{"formula": "K2FeO3", "sg": "Cmcm", "xc": "r2SCAN", "mass density [g/cc]": 2.84, "energy of cohesion [eV atom⁻¹]": 4.10}
{"formula": "hexagonal BaCuP", "sg": "P63/mmc", "xc": "r2SCAN", "mass density [g/cc]": 5.50, "energy relative to competing phases [meV atom⁻¹]": -59, "energy of cohesion [eV atom⁻¹]": 3.99, "total DOS at the Fermi energy [per eV per atom]": 0.11}